When tetragonal Ge3Si [P-4m2] (-3% biaxial strain parallel to (001)) is calculated with PBE, the E_strain is 18.17 meV atom⁻¹ and the direction-averaged in-plane stress σip (positive for tension) is -4.408 GPa.